Simulation summary

Calculations on V_O with added Cl near the a-SiO$_2$/a-InGaZnO$_4$ interface (6.4 Å into the amorphous InGaZnO4 from interface 1) with HSE06 (remark: one site in one model; shallow levels aren't counted) yield a stable charge across the gap of amorphous InGaZnO4 of 1 e. Calculations on a P4mm BaTiO$_3$(001) ferroelectric capacitor with SrO-terminated SrRuO$_3$(001) top and bottom electrodes in short circuit (21 cation planes thick, ending in TiO2, cubic perovskite SrRuO3 strained to fit the film, abrupt single-domain model, at the interface that the polarization points away from) with r2SCAN+rVV10 (remark: not checked against measurements) yield a distance from the film's outermost cations to the electrode's first plane of 1.96 Å, a buckling of the electrode's first plane of 0.07 Å, a Bader charge of the nearer half of the electrode of 1.69 e/nm², a mean Bader charge of the film's outermost O of -1.31 e and a greatest height of the film's O beyond its outermost cations of 0.11 Å. Calculations on H* + TiF$_4$* → HF* + TiF$_3$* on Al-terminated Al$_3$Ti(110) with r2SCAN+rVV10//rev-vdW-DF2 (remark: the same calculation in rev-vdW-DF2 missed its lab check; may include the slab's own magnetism; the saddle is only one stage's, and another may be higher; DFT didn't follow the whole path) yield an activation barrier from the separately adsorbed reactants of 2.38 eV. With ωB97M-V//r2SCAN+rVV10 with a CCSD(T) cluster correction, we obtain for the reaction GeH4(g) + Cl* → GeH3* + HCl(g) (exchange with a surface group; the two bonds swap partners) at a surface Ge atom on Cl-passivated Ge(110) (1.36 nm² cell) (remark: not checked against measurements; a state may be no true minimum; includes the strain of a crowded layer) a reaction energy (from the separated reactants to the adsorbed products, before desorption) of 2.02 eV. With HSE06+rVV10 on r2SCAN+rVV10 geometries, we obtain for lone Ta atom on a substrate-free pristine GaSe single layer (remark: not checked against measurements; a trap on the path costs more to leave; the highest hop lies on one face, not in the crossing) a barrier to pass through the sheet from where it lands of 0.06 eV. Calculations on C at the Al position complexed with N at the O position (C$_\text{Al}$–N$_\text{O}$) in sapphire (Al$_2$O$_3$) (charge -1, spin 1/2, about C1 symmetry, nucleus: Al with 6 O at 1.75 to 2.13 Å, 3.12 Å from the atom with the most spin) with PBEsol on HSE06 geometries (remark: this charge is never the stable one; the sign means little, as η is near 1) yield a quadrupole coupling eQVzz/h of ²⁷Al of -7.77 MHz. Calculations on an isolated pair of neutral Mn and Se atoms (lowest electronic state found, head-on collision, by centre-of-mass energy) with scalar-relativistic PBE0 (remark: not checked against measurements) yield a distance of closest approach (at 1 eV) of 1.714 Å, a distance of closest approach (at 3 eV) of 1.641 Å, a distance of closest approach (at 10 eV) of 1.484 Å, a distance of closest approach (at 30 eV) of 1.274 Å, a distance of closest approach (at 100 eV) of 1.015 Å and a distance of closest approach (at 300 eV) of 0.788 Å. Calculations on the CH$_3$I/Mo(321) adsorption system with rev-vdW-DF2 (remark: this method missed its lab check on binding energies) yield a harmonic free energy of adsorption at 10 Pa (200 °C) of -0.19 eV, a harmonic free energy of adsorption at 10 Pa (300 °C) of 0.03 eV and a harmonic free energy of adsorption at 10 Pa (400 °C) of 0.25 eV. Calculations on gaseous LaCp3(py) (py: pyridine) with PBE0-D3(BJ) yield a shortest La-C distance (centre to ligand) of 2.819 Å, a longest La-C distance (centre to ligand) of 2.866 Å, a La-N distance (centre to ligand) of 2.735 Å, an intrinsic atomic orbital charge on the central La of 1.08 e and a Bader charge on the central La of 1.90 e. Calculations on bare Ru(0001) with adsorbed AlMe2Cl (coverage 0.99 per nm², intact) with r2SCAN+rVV10 (remark: this method missed its lab check; at best metastable, as a reacted form is lower in r2SCAN+rVV10) yield an adsorption energy (against half a free [AlMe2Cl]2 molecule) of -1.55 eV. Calculations on the H$_2$/Rh(211) adsorption system with optB88-vdW//rev-vdW-DF2 (remark: the same calculation in rev-vdW-DF2 missed its lab check on binding energies) yield a harmonic free energy of adsorption at 10 Pa (200 °C) of 0.40 eV, a harmonic free energy of adsorption at 10 Pa (300 °C) of 0.58 eV and a harmonic free energy of adsorption at 10 Pa (400 °C) of 0.77 eV. Calculations on the bimolecular gas-phase exchange MoO$_2$F$_2$ + Zn(C$_2$H$_5$)$_2$ → MoO$_2$(C$_2$H$_5$)F + Zn(C$_2$H$_5$)F with ωB97X-D3(BJ) yield a Mo-F distance (reacting bond in the first reactant) of 1.84 Å, a Mo-F Mayer bond order (reacting bond in the first reactant) of 0.82, a Hirshfeld charge on the Mo in the first reactant of 1.10 e, a Zn-C distance (reacting bond in the second reactant) of 1.96 Å, a Zn-C Mayer bond order (reacting bond in the second reactant) of 0.97 and a Hirshfeld charge on the Zn in the second reactant of 0.48 e.